Simulation summary

formula  symmetry  method  result
C15 Laves phase BaPt₂  -  r²SCAN+rVV10  density 13.95 g/cm³; energy above competing phases -79 meV/atom; cohesive energy 5.65 eV/atom; states at Fermi level 0.46 per eV per atom
MgIrF₆  #148  r2SCAN  density 5.51 g/cm³; energy above competing phases -58 meV/atom; cohesive energy 4.25 eV/atom